According to rev-vdW-DF2//r²SCAN+rVV10, the removal of one surface atom as AsCl3(g) on surface formed by adsorbing HCl on bare GaAs(110) at an areal density of 6.7 nm⁻² (1.35 nm^2 surface supercell) (remark: not checked against measurements; a rebuilt layer, which a real surface needn't reach; an upper bound) has an E$_{rem}$, lowest value among the sites found, any ligands sourced from the surface of 3.30 eV.
According to rev-vdW-DF2//r²SCAN+rVV10, the removal of one surface atom as SrCl2(g) on bare SrO-terminated tetragonal SrTiO$_3$(001) after adsorption of 2.5 HCl per nm² (1.21 nm^2 surface supercell) (remark: not checked against measurements; an upper bound) has an E$_{rem}$, lowest value among the sites found, any ligands sourced from the surface of 4.18 eV.